Crystal; Symmetry; System; Method; Remark; Result; experimental value
Na2LaLuS4; C2/m; -; DFT (PBEsol); -; theoretical smallest direct gap 2.437 eV; -
C1b MnPtSb; -; -; DFT (PBE); -; net magnetization 1.35 Bohr magnetons per atom; saturation moment per atom = 1.33 μB (C1_b half-Heusler)
TaSi2; -; (001) film, about 8 Å thick, with Al for the outermost Si; MS2; -; WF 3.07 eV; -
NiCu₂Al(110) surface; F4̄3m; slab thickness = 6.0 Å; DFT (PBE); -; mean density of states in a window of roughly ±0.2 eV centred on EF 0.492 states/eV per atom; -
ordered YInSc₂Al₁.₅Ga₀.₅N₆; C2; -; DFT (PBE); -; "average bond length from Al to its 6 closest atoms 2.177 Å; average bond length from Ga to its 6 closest atoms 2.251 Å"; -
lautite (CuAsS); -; (010) slab, slab thickness = 3.8 Å; RPBE; -; theoretical smallest direct gap 0.344 eV; -
rocksalt ScSb(110) surface; -; slab thickness = 10.2 Å; DFT (PBEsol); doubtful: it includes the strain energy of another functional's geometry; surface energy γ 1.19 J m-2; -
TiRuO₄(100) surface; Cmmm; slab thickness = 12.9 Å; DFT (PBE); doubtful: it includes the strain energy of another functional's geometry; surface energy γ 0.93 J m-2; -
diamond cubic Si; -; neutral vacancy, supercell of 54 atoms; HSE03; -; max. atomic spin moment ms 0.147 μB; -
ordered Hf₀.₅Ti₀.₅O₂; -; thin film exposing the (001) face, slab thickness of about 7 Å, indexed in the ordered cell, O atoms nearest the surface replaced with Te; optB86b-vdW+U; -; CBM depth below vacuum 4.52 eV; -
Ir2Co3; Immm; (001) surface, 6.5 Å film; BLYP; -; net magnetization 1.26 Bohr magnetons per atom; -
B27 TiSi(010) surface; -; slab thickness = 11.0 Å; DFT (PBE); -; surface energy γ 1.92 J m-2; -
Li₂IrIn; F4̄3m; neutral vacancy on the In sublattice, supercell of 32 atoms; DFT (PBE); -; mean density of states in a window of roughly ±0.4 eV centred on EF 0.325 states/eV per atom; -
GaSe; P63/mmc; (10-10) surface, 13.0 Å film; PET-MAD-S 1.6 (machine-learned potential); -; surface energy γ 0.26 J m-2; -
MgZnO2; P-4m2; -; DFT-LDA; doubtful; Γ-point frequency of the computational cell's topmost phonon branch 558.4 cm⁻¹; -
L12 Cu₃Ag; Pm3̄m; neutral vacancy on the Ag sublattice, in the silver-rich limit, using a cell of 32 atoms; PET-OMAD-S (machine-learned potential); -; defect formation energy 1.22 eV; -
GaAl₂PAs₂; P3m1; Si-on-As substitution (next to 4 Al), site fraction 1/8; rSCAN; doubtful: the moment doesn't fit the electron count, so bands are partly filled on this k-mesh; "theoretical max. energy gap near EF 1.148 eV; theoretical HOMO-LUMO gap 0.000 eV"; -
In₃PAsSb(100) surface; Imm2; slab thickness = 8.7 Å; DFT (r2SCAN); -; CBM depth below vacuum 3.99 eV; -
Sr₂ZrSnO₆(100) surface; P4/mbm; slab thickness = 5.8 Å; DFT (PBE); -; theoretical band-gap energy 2.69 eV; -
Hf2Nb3WN6; P3m1; -; DFT (PBE); -; formation energy from the elements -1.05 eV atom⁻¹; -
LaAu₂; -; thin film exposing the (110) face, ~8 Å thick, outermost Au replaced by Pd; DFT (PBEsol); -; mean density of states in a window of roughly ±0.2 eV centred on EF 0.601 states/eV per atom; -
TiNbCN; R3m; neutral vacancy on the C sublattice, 28-atom simulation cell, with respect to the elemental phases; MACE-MPA-0 (machine-learned potential); -; defect formation energy 0.80 eV; -
In₃Al₃P₄As₂; Cm; neutral vacancy on the P sublattice (site 3 of 4), supercell of 36 atoms; revTPSS; doubtful; "net spin magnetic moment per cell 0.191 μB; max. atomic spin moment ms 0.022 μB"; -
Si₆C₅Ge; Pmm2; -; PBE+D3(BJ); -; mean density of states in a window of roughly ±0.4 eV centred on EF 0.081 states/eV per atom; -
InS; P63/mmc; sheet, 1 layer; hybrid DFT (HSE06); -; ionization energy 6.95 eV; -
TiAs₂(010) surface; Pnnm; slab thickness = 9.8 Å; DFT-LDA; -; WF 4.77 eV; -
Cs₂HF(112̄0) surface; R3̄m; slab thickness = 6.6 Å; HSE06@PBE; -; theoretical smallest direct gap 3.103 eV; -
orthorhombic ZnSiN2; Pna21; (100) surface, 7.9 Å film; DFT (PBEsol); -; ionization energy 5.65 eV; -
In₃Al₃Se₄Te₂; -; 2D form; r2SCAN+rVV10; doubtful; CBM depth below vacuum 3.62 eV; -
HfCo₂; Fd3̄m; neutral vacancy on the Co sublattice, in the hafnium-rich limit, using a cell of 24 atoms; DFT (PBEsol); -; defect formation energy 1.96 eV; -
Ta₂WCN₂(010) surface; Amm2; slab thickness = 4.6 Å; DFT (PBE); -; surface energy γ 3.24 J m-2; -
InSb; -; thin film exposing the (110) face, ~9 Å thick, outermost Sb replaced by As; hybrid DFT (HSE06); -; CBM depth below vacuum 4.00 eV; -